DFT results

Q: What does r2SCAN+rVV10 give for an adsorbed zinc cluster of 4 atoms on clean monoclinic HfO2(-111) (unreacted with the surface) (remark: this method missed its lab check)?
A: The energy of the heaped or upright form less the flat-lying form is 0.01 eV.

Task: estimate the DFT (PBEsol) result for Ir_6 cluster on uncovered β-Si3N4(0001) (unreacted with the surface) (remark: the same calculation in r2SCAN+rVV10 missed its lab check; the program warned about an electronic state; the surface is metastable, as it has a lower form).
Answer: energy of the heaped or upright form less the flat-lying form -0.02 eV

Task: estimate the RPBE result for adsorbed Pt cluster of size n = 5 on W(110) (unreacted with the surface) (remark: the same calculation in r2SCAN+rVV10 missed its lab check).
Answer: energy of the heaped or upright form less the flat-lying form 2.15 eV

Q: What does r2SCAN+rVV10 give for adsorbed Ru cluster of size n = 4 on Cu(100) (unreacted with the surface) (remark: this method missed its lab check; its magnetic state differs between methods)?
A: The energy of the heaped or upright form less the flat-lying form is 2.62 eV.